First-principles data

[r²SCAN] Mn2CuGa4 (space group I4/mmm): Mn 3d electron count per atom (filled states) = 5.8, DOS-weighted average of E − EF over occupied Mn 3d states = -2.70 eV, Cu 3d electron count per atom (filled states) = 9.7, DOS-weighted average of E − EF over occupied Cu 3d states = -3.72 eV, Ga 4s electron count per atom (filled states) = 1.2, DOS-weighted average of E − EF over occupied Ga 4s states = -7.03 eV
[r²SCAN] rhombohedral La4Ag2InGa (space group R-3m, no. 166): volume = 28.6 Å³ per atom
[r²SCAN] monoclinic KSbO2 (space group C2/c, no. 15): average Bader volume of K = 19.8 Å³, average Bader volume of Sb = 22.9 Å³, average Bader volume of O = 16.3 Å³
[r2SCAN+U] cubic CaMn3Ga4O12 (space group Im-3, no. 204): electric field gradient asymmetry η at the gallium nucleus = 0.00, Ga NQCC (absolute value) = 1.19 MHz, highest ν_NQR(Ga) = 0.597 MHz, principal component of the electric field gradient at the oxygen site = -5.57 ×10²¹ V/m², electric field gradient asymmetry η at the oxygen nucleus = 0.04, O NQCC (absolute value) = 3.45 MHz
[r2SCAN+rVV10] triclinic Li2PaSnCl8 (space group P-1, no. 2): ⟨q_Bader⟩(Li) = 0.90 e, ⟨q_Bader⟩(Pa) = 2.49 e, ⟨q_Bader⟩(Sn) = 1.38 e, ⟨q_Bader⟩(Cl) = -0.71 e
[r²SCAN] tetragonal GdCr2Si2 (space group I4/mmm, no. 139): real part of the relative permittivity at 633 nm = 12, dielectric loss factor ε″ at 633 nm wavelength = 25
[r²SCAN] tetragonal Co3CrN4 (space group I-42m, no. 121): principal component of the electric field gradient at the chromium site = 3.05 ×10²¹ V/m², electric field gradient asymmetry η at the chromium nucleus = 0.00, Cr NQCC (absolute value) = 11.1 MHz, highest ν_NQR(Cr) = 5.54 MHz, principal component of the electric field gradient at the nitrogen site = -1.51 ×10²¹ V/m², electric field gradient asymmetry η at the nitrogen nucleus = 0.00
[r2SCAN+U] orthorhombic Ca2BiMnO6 (space group Cmc2_1, no. 36): C11 = 139 GPa, C12 = 29.6 GPa, C13 = 54.2 GPa, C22 = 90.4 GPa, C23 = 51.6 GPa, C33 = 192 GPa